Calculated properties

reaction Pt(CH3C(O)CHC(CH2)O)* → Pt* + CH3C(O)CHC(CH2)O* on Si-terminated PtSi(011) (axes b < a < c) / rev-vdW-DF2 / length of the breaking Pt-O bond in the transition state: 2.52 Å / modulus of the imaginary harmonic frequency of the transition structure on a rigid slab: 89 cm⁻¹ / net charge on the adsorbate at the saddle point (Bader partitioning): -2.17 e / ZPE(TS) − ZPE(reactant state): -0.01 eV